Compound & Symmetry & Case & Method & Remark & net spin magnetic moment per cell [Bohr magnetons] & Largest single-site spin moment (m$_{max}$) [Bohr magnetons] \\
\hline
Rb-Na-Mg-Bi compound RbNaMg$_{2}$Bi$_{2}$ & P4mm & substitutional lithium on the magnesium site (Li$_{\mathrm{Mg}}$), 1 in 8 & DFT (PBEsol) & doubtful & 0.310 & 0.043 \\